Simulation summary

Task: estimate the HSE06 on r2SCAN geometries result for an O atom (bonded to 2 In and 1 Ga at 1.86 to 2.09 Å) in amorphous In-Ga-Zn oxide (In:Ga:Zn = 1:2:1) (defect-free, quenched sample 8) (remark: such values missed their lab check; a learned potential made the glass; the sign means little, as η is near 1).
Answer: nuclear quadrupole coupling constant C_Q of ¹⁷O 4.96 MHz

Task: estimate the HSE06 on r2SCAN geometries result for an O atom (bonded to 3 Ga; 3.74 Å from the defect) at interstitial H (charge -1; as H on metal; nearest metals Ga at 1.5 Å, Zn at 2.0 Å, Ga at 3.0 Å, Ga at 3.3 Å and Ga at 3.3 Å) in amorphous Ga-Zn oxide (Ga:Zn = 5:1) (remark: such values missed their lab check; a learned potential made the glass; usually not the lowest form at this charge; includes a lasting rearrangement of the glass).
Answer: nuclear quadrupole coupling constant C_Q of ¹⁷O 5.39 MHz

Task: estimate the r²SCAN result for an O atom (bonded to 4 Zn; 3.20 Å from the defect) at interstitial H (charge +1; as a hydroxyl; nearest metals Zn at 2.4 Å, Ga at 2.4 Å, Zn at 2.5 Å, Zn at 2.7 Å and Ga at 2.9 Å) in a-GaZnO (Ga:Zn = 1:2) (remark: such values missed their lab check; a learned potential made the glass).
Answer: nuclear quadrupole coupling constant C_Q of ¹⁷O 2.34 MHz and EFG asymmetry parameter η 0.44

Q: What does r²SCAN give for an O atom (bonded to 3 In and 1 Ga; 3.18 Å from the defect) at an O vacancy (charge 0; the missing O was bonded to 2 Ga; nearest metals Ga at 1.6 Å, Ga at 1.7 Å, Ga at 2.6 Å, In at 3.3 Å and In at 3.5 Å) in a-InGaO (In:Ga = 1:2) (remark: such values missed their lab check; a learned potential made the glass)?
A: The nuclear quadrupole coupling constant C_Q of ¹⁷O is 1.41 MHz and the EFG asymmetry parameter η is 0.72.

Task: estimate the HSE06 on r2SCAN geometries result for an O atom (bonded to 1 In and 2 Zn at 1.97 to 2.08 Å) in a-InZnO (In:Zn = 1:5) (defect-free, melt-quenched sample 6) (remark: such values missed their lab check; a learned potential made the glass).
Answer: nuclear quadrupole coupling constant C_Q of ¹⁷O 3.13 MHz

Task: estimate the r²SCAN result for an O atom (bonded to 2 In and 1 Ga; 1.54 Å from the defect) at interstitial H (charge +1; as a hydroxyl; nearest metals In at 2.5 Å, In at 2.6 Å, In at 2.8 Å, Ga at 2.8 Å and In at 3.1 Å) in a-InGaO (In:Ga = 2:1) (remark: such values missed their lab check; a learned potential made the glass; the sign means little, as η is near 1).
Answer: nuclear quadrupole coupling constant C_Q of ¹⁷O -2.22 MHz and EFG asymmetry parameter η 0.98

Task: estimate the HSE06 on r2SCAN geometries result for an O atom (bonded to 2 Ga and 1 Zn at 1.80 to 1.97 Å) in amorphous Ga-Zn oxide (Ga:Zn = 2:1) (defect-free, quenched sample 7) (remark: such values missed their lab check; a learned potential made the glass).
Answer: nuclear quadrupole coupling constant C_Q of ¹⁷O 5.19 MHz

Task: estimate the HSE06 on r2SCAN geometries result for an O atom (bonded to 3 In; to 4 In without the defect; 2.60 Å from the defect) at an O vacancy (charge +2; the missing O was bonded to 4 In; nearest metals In at 2.4 Å, In at 2.4 Å, In at 2.6 Å, In at 2.7 Å and In at 3.6 Å) in a-InZnO (In:Zn = 5:1) (remark: such values missed their lab check; a learned potential made the glass).
Answer: nuclear quadrupole coupling constant C_Q of ¹⁷O 5.42 MHz

Task: estimate the r²SCAN result for an O atom (bonded to 1 In, 1 Ga and 1 Zn; 2.57 Å from the defect) at interstitial H (charge +1; as a hydroxyl; nearest metals Ga at 2.4 Å, Ga at 2.6 Å, In at 2.6 Å, Zn at 2.8 Å and In at 3.3 Å) in a-In–Ga–Zn–O with cation ratio In:Ga:Zn = 1:4:1 (remark: such values missed their lab check; a learned potential made the glass; includes a lasting rearrangement of the glass).
Answer: nuclear quadrupole coupling constant C_Q of ¹⁷O -4.30 MHz and EFG asymmetry parameter η 0.68

Task: estimate the HSE06 on r2SCAN geometries result for an O atom (bonded to 2 In and 1 Ga; 3.26 Å from the defect) at an O vacancy holding one H (charge +1; as H on metal; the missing O was bonded to 3 In and 1 Ga; nearest metals In at 2.3 Å, In at 2.4 Å, Ga at 2.4 Å, In at 2.5 Å and Ga at 2.8 Å) in a-In–Ga–Zn–O with cation ratio In:Ga:Zn = 2:3:1 (remark: such values missed their lab check; a learned potential made the glass).
Answer: nuclear quadrupole coupling constant C_Q of ¹⁷O 5.36 MHz

Task: estimate the HSE06 on r2SCAN geometries result for an O atom (bonded to 2 In, 1 Ga and 1 Zn; 2.91 Å from the defect) at an O vacancy with one H 2.2 Å away (charge -1; as H on metal; the missing O was bonded to 2 Ga and 1 Zn; the metals nearest to the vacant site are Ga at 1.6 Å, Ga at 1.6 Å, Zn at 2.1 Å, Ga at 3.2 Å and Zn at 3.4 Å) in amorphous InGaZnO4 (cooled at 3 K/ps) (remark: such values missed their lab check; a learned potential made the glass; metals trap two of the electrons, and in HSE06 such forms are almost never as stable as charge +1; the sign means little, as η is near 1).
Answer: nuclear quadrupole coupling constant C_Q of ¹⁷O 2.48 MHz

Task: estimate the HSE06 on r2SCAN geometries result for an O atom (bonded to 1 In and 2 Ga at 1.84 to 2.18 Å) (the lower in coupling of 2 such) in a-InGaO (In:Ga = 1:1) (defect-free, melt-quenched sample 7) (remark: such values missed their lab check; a learned potential made the glass).
Answer: nuclear quadrupole coupling constant C_Q of ¹⁷O 4.89 MHz

Q: What does HSE06 on r2SCAN geometries give for an O atom (bonded to 3 In and 1 Zn; 2.44 Å from the defect) at an O vacancy with one H 2.3 Å away (charge -1; as H on metal; the missing O was bonded to 1 In and 3 Zn; the metals nearest to the vacant site are In at 1.5 Å, Zn at 1.7 Å, Zn at 1.9 Å, Zn at 2.4 Å and Zn at 3.4 Å) in a-InZnO (In:Zn = 1:1) (remark: such values missed their lab check; a learned potential made the glass; it may ionize in a larger cell; metals trap two of the electrons, and in HSE06 such forms are almost never as stable as charge +1; the sign means little, as η is near 1)?
A: The nuclear quadrupole coupling constant C_Q of ¹⁷O is 0.70 MHz.

Task: estimate the r²SCAN result for an O atom (bonded to 2 In and 1 Zn at 1.85 to 2.23 Å) in a-In–Ga–Zn–O with cation ratio In:Ga:Zn = 4:1:1 (defect-free, melt-quenched sample 7) (remark: such values missed their lab check; a learned potential made the glass).
Answer: nuclear quadrupole coupling constant C_Q of ¹⁷O 4.12 MHz and EFG asymmetry parameter η 0.26

Task: estimate the HSE06 on r2SCAN geometries result for an O atom (bonded to 3 In; 2.80 Å from the defect) at an O vacancy holding two H (charge 0; as two H on metals; the missing O was bonded to 2 Ga and 1 Zn; nearest metals Ga at 1.6 Å, Ga at 2.1 Å, Zn at 2.1 Å, Ga at 3.2 Å and In at 3.5 Å) in a-In–Ga–Zn–O with cation ratio In:Ga:Zn = 10:1:1 (remark: such values missed their lab check; a learned potential made the glass; includes a lasting rearrangement of the glass).
Answer: nuclear quadrupole coupling constant C_Q of ¹⁷O 2.88 MHz

Task: estimate the HSE06 on r2SCAN geometries result for an O atom (neighbours Ga at 1.91 Å (which has 5 O), Ga at 1.92 Å (4 O), Ga at 1.96 Å (4 O); 2.16 Å from the defect) at an O vacancy (charge +2; the missing O was bonded to 3 Ga; nearest metals Ga at 1.9 Å, Ga at 2.4 Å, Ga at 2.7 Å, Ga at 3.0 Å and Ga at 3.2 Å) in glassy Ga2O3 (remark: such values missed their lab check; a learned potential made the glass).
Answer: nuclear quadrupole coupling constant C_Q of ¹⁷O 6.87 MHz and EFG asymmetry parameter η 0.37